{"formula": "(100) Sc5AlN6 surface", "sg": "No. 12", "case": "13.4 Å thick layer", "xc": "DFT-PBE", "E_vac − E_VBM [eV]": 3.33}